Simulation summary

| Crystal | Space group | Theory | Volume per atom [A^3/atom] |
|---|---|---|---|
| Au2PbS2 | P2_1/c | r2SCAN+rVV10 | 24.0 |
| tetragonal F4PbSn | - | r2SCAN | 16.3 |